Simulation summary

With r2SCAN+D3(BJ), we obtain for Cl3HHg [P-1, No. 2] (at a pressure of 1.5 GPa) (remark: without LO-TO splitting) a highest Γ-point phonon frequency of 2604 1/cm.
With r2SCAN meta-GGA, we obtain for LiMgNaS2 [P3m1, No. 156] a heat of formation of -1.55 eV/atom.